Computed values

Crystal; Space group; Theory; Remark; Alloy formation enthalpy from the P31c parent compounds Bi2O3 and Bi2S3 [meV/atom]
monoclinic Bi4S3O3; Cc; PBEsol; doubtful: the cell and its end members may not have kept one structure; 45.64